tetragonal ordered In0.8Ga0.2Bi (100) surface [I-4m2], t_film = 4.8 Å by PET-OMat-S (machine-learned potential) -> surface energy γ 0.22 J m-2